{"formula": "gas-phase reaction YCp2Me → YCp2 + Me", "xc": "PBE0-D3(BJ)", "remark": "not checked against measurements", "bond dissociation enthalpy at 298 K [kJ/mol]": 278.1, "reaction entropy at 298 K and 1 bar [J/(mol K)]": 142}
{"formula": "gas-phase reaction BMe2(SiH3) → BMe(SiH3) + Me", "xc": "ωB97M(2)//PBE0-D3(BJ)", "remark": "not checked against measurements", "bond dissociation enthalpy at 298 K [kJ/mol]": 423.4}
{"formula": "the gas-phase reaction AsH2(OSiMe3) → AsH2 + OSiMe3", "xc": "ωB97M-V//PBE0-D3(BJ)", "remark": "not checked against measurements", "bond dissociation enthalpy at 298 K [kJ/mol]": 331.0, "Gibbs energy of reaction at 298 K and 1 bar [kJ/mol]": 283, "Gibbs energy of reaction at 500 K and 1 bar [kJ/mol]": 248, "Gibbs energy of reaction at 700 K and 1 bar [kJ/mol]": 214}
{"formula": "gas-phase reaction Ru(PhEt)(C4H6) → Ru(C4H6) + PhEt", "case": "C4H6: butadiene, PhEt: ethylbenzene", "xc": "ωB97M-V//PBE0-D3(BJ)", "remark": "not checked against measurements; unsure, as CCSD(T) disagrees", "bond dissociation enthalpy at 298 K [kJ/mol]": 302.1, "Gibbs energy of reaction at 298 K and 1 bar [kJ/mol]": 242, "Gibbs energy of reaction at 500 K and 1 bar [kJ/mol]": 201, "Gibbs energy of reaction at 700 K and 1 bar [kJ/mol]": 161}
{"formula": "gas-phase reaction NiCl2(SMe2) → NiCl2 + Me2S", "xc": "r2SCAN-D4//PBE0-D3(BJ)", "remark": "this method missed its lab check", "bond dissociation enthalpy at 298 K [kJ/mol]": 114.0}
{"formula": "gas-phase reaction TeMe(OiPr) → TeMe + OiPr", "xc": "ωB97M-V//PBE0-D3(BJ)", "remark": "not checked against measurements; spin-orbit coupling is treated only roughly", "bond dissociation enthalpy at 298 K [kJ/mol]": 211.6, "Gibbs energy of reaction at 298 K and 1 bar [kJ/mol]": 163, "Gibbs energy of reaction at 500 K and 1 bar [kJ/mol]": 128, "Gibbs energy of reaction at 700 K and 1 bar [kJ/mol]": 93}
{"formula": "gas-phase reaction GaMe2(OSiH3) → GaMe(OSiH3) + Me", "xc": "ωB97M(2)//PBE0-D3(BJ)", "remark": "not checked against measurements", "bond dissociation enthalpy at 298 K [kJ/mol]": 317.7}
{"formula": "gas-phase reaction AlCl2(OEt) → AlCl2 + OEt", "xc": "CCSD(T)//PBE0-D3(BJ)", "remark": "not checked against measurements", "bond dissociation enthalpy at 298 K [kJ/mol]": 479.2}
{"formula": "the gas-phase reaction InMe3(OH2) → InMe3 + H2O", "xc": "CCSD(T)//PBE0-D3(BJ)", "bond dissociation enthalpy at 298 K [kJ/mol]": 36.9}
{"formula": "gas-phase reaction HfCl(OH)3 → Hf(OH)3 + Cl", "xc": "r2SCAN-D4//PBE0-D3(BJ)", "remark": "not checked against measurements", "bond dissociation enthalpy at 298 K [kJ/mol]": 514.0}
{"formula": "the gas-phase reaction GeMe3(hmds) → GeMe3 + hmds", "case": "hmds: bis(trimethylsilyl)amido", "xc": "CCSD(T)//PBE0-D3(BJ)", "remark": "not checked against measurements", "bond dissociation enthalpy at 298 K [kJ/mol]": 391.5}
{"formula": "gas-phase reaction AlBr3(NH2Me) → AlBr3 + MeNH2", "xc": "CCSD(T)//PBE0-D3(BJ)", "bond dissociation enthalpy at 298 K [kJ/mol]": 171.4}
{"formula": "gas-phase reaction BaI2 → BaI + I", "xc": "r2SCAN-D4//PBE0-D3(BJ)", "remark": "not checked against measurements", "bond dissociation enthalpy at 298 K [kJ/mol]": 364.7}
{"formula": "the gas-phase reaction V(OSiMe3)4 → V(OSiMe3)3 + OSiMe3", "xc": "ωB97M-V//PBE0-D3(BJ)", "remark": "not checked against measurements", "bond dissociation enthalpy at 298 K [kJ/mol]": 394.7, "Gibbs energy of reaction at 298 K and 1 bar [kJ/mol]": 328, "Gibbs energy of reaction at 500 K and 1 bar [kJ/mol]": 280, "Gibbs energy of reaction at 700 K and 1 bar [kJ/mol]": 233}
{"formula": "gas-phase reaction SiF3Br → SiF3 + Br", "xc": "ωB97M-V//PBE0-D3(BJ)", "bond dissociation enthalpy at 298 K [kJ/mol]": 412.1, "Gibbs energy of reaction at 298 K and 1 bar [kJ/mol]": 371, "Gibbs energy of reaction at 500 K and 1 bar [kJ/mol]": 343, "Gibbs energy of reaction at 700 K and 1 bar [kJ/mol]": 315}
{"formula": "gas-phase reaction Cr(CO)4 → Cr(CO)3 + CO", "xc": "CCSD(T)//PBE0-D3(BJ)", "remark": "a ground state's spin is unsure", "bond dissociation enthalpy at 298 K [kJ/mol]": 188.3}
{"formula": "the gas-phase reaction HfCl4(NMe3) → HfCl4 + NMe3", "xc": "PBE0-D3(BJ)", "remark": "not checked against measurements", "bond dissociation enthalpy at 298 K [kJ/mol]": 95.0, "reaction entropy at 298 K and 1 bar [J/(mol K)]": 171}
{"formula": "gas-phase reaction TiEt(NMe2)3 → Ti(NMe2)3 + Et", "xc": "PBE0-D3(BJ)", "bond dissociation enthalpy at 298 K [kJ/mol]": 238.8, "reaction entropy at 298 K and 1 bar [J/(mol K)]": 185}
{"formula": "gas-phase reaction CdBr → Cd + Br", "xc": "PBE0-D3(BJ)", "bond dissociation enthalpy at 298 K [kJ/mol]": 158.3, "reaction entropy at 298 K and 1 bar [J/(mol K)]": 78}
{"formula": "gas-phase reaction BCl3(thf) → BCl3 + THF", "case": "thf: tetrahydrofuran", "xc": "r2SCAN-D4//PBE0-D3(BJ)", "remark": "this method missed its lab check", "bond dissociation enthalpy at 298 K [kJ/mol]": 68.2}
{"formula": "gas-phase reaction GeCl3(OEt) → GeCl2(OEt) + Cl", "xc": "r2SCAN-D4//PBE0-D3(BJ)", "bond dissociation enthalpy at 298 K [kJ/mol]": 368.2}
{"formula": "gas-phase reaction Ta(iPr)F4 → TaF4 + iPr", "xc": "CCSD(T)//PBE0-D3(BJ)", "bond dissociation enthalpy at 298 K [kJ/mol]": 267.2}
{"formula": "gas-phase reaction AlCl2(OtBu) → AlCl(OtBu) + Cl", "xc": "ωB97M(2)//PBE0-D3(BJ)", "remark": "not checked against measurements", "bond dissociation enthalpy at 298 K [kJ/mol]": 486.2}
{"formula": "the gas-phase reaction Mo(EtCp)2H2 → Mo(EtCp)H2 + EtCp", "xc": "PBE0-D3(BJ)", "remark": "not checked against measurements; a ground state's spin is unsure", "bond dissociation enthalpy at 298 K [kJ/mol]": 474.9, "reaction entropy at 298 K and 1 bar [J/(mol K)]": 268}